Simulation summary

rhombohedral Mg4Zn3O7 in R-3m, (0001) plane strained biaxially by -3%; DFT-PBEsol; hole conductivity effective mass (directional harmonic mean): 1.149 m_e; energy relative to the unstrained structure: 21.07 meV/atom; avg. in-plane stress (+ = tension): -12.14 GPa